Computed values

TiPtCu (P4/nmm); PBEsol; energy of formation: -0.59 eV/atom